First-principles data

orthorhombic HoNiAl₄ (Cmcm); DFT-r2SCAN (remark: 4f moments left out); net magnetization 0.00 Bohr magnetons per atom
tetragonal LaIr₂Sn₂ (P4/nmm); DFT-r2SCAN; net magnetization 0.00 Bohr magnetons per atom
orthorhombic NbO₂Br (niobium dioxide bromide) (Ama2); r2SCAN+rVV10; volume 19.3 A^3/atom
monoclinic RbKCuP (P2₁/m); DFT-HSE06; computed minimum direct band gap 1.85 eV